Computed values

## HfZr₂O in C2/c
r2SCAN results
net moment: 0.00 μB/atom

## RbC₄N₅ in P2₁/c
r2SCAN results
bulk modulus: 13 GPa